First-principles data

Ba3Sc2HfO9 (space group P-3m1, no. 164) by WC => density of states within about 0.4 eV of the Fermi level 0.800 states/eV per atom
rutile VO2 (space group P42/mnm), -2.4% uniaxial strain along [110] by DFT-r2SCAN => theoretical band gap 0.00 eV [experimental value: unstrained VO2 (monoclinic): band gap 0.7 eV (semiconducting phase below 67 C)]
orthorhombic tridymite (SiO2) (space group C2221, no. 20), +2% uniaxial strain along [100] by non-SCC DFTB (tight binding) => energy relative to the unstrained cell 0.780 meV/atom, uniaxial stress, positive in tension 0.900 GPa
Gd6CoTe2 (space group P-62m), -3% uniaxial strain along [0001], other dimensions held by MACE-MPA-0 (machine-learned potential) => energy relative to the unstrained cell 8.343 meV/atom, uniaxial stress, positive in tension -3.417 GPa
MgSn2O3 (space group C2/m, no. 12) by PET-MAD-S 1.6+D3(BJ) (machine-learned potential) => volume 16.6 Å³ per atom
SiCl2F3I (space group Cmce, no. 64) by N12 => mean electron effective mass 1.91 electron masses
ZrSnSe4, sheet, -0.5% biaxial strain in its plane by PET-MAD-S 1.6 (machine-learned potential) => energy relative to the unstrained cell 0.502 meV/atom, mean in-plane stress, positive in tension -0.383 N/m
TaTi3Bi2P2 (space group P3m1, no. 156) by DFT (LDA) => density of states within about 0.2 eV of the Fermi level 0.414 states/eV per atom, shear modulus (Hill average) 75.97 GPa, Young's modulus (Hill average) 190.7 GPa, elastic constant C11 206.4 GPa, elastic constant C12 85.06 GPa, elastic constant C13 96.86 GPa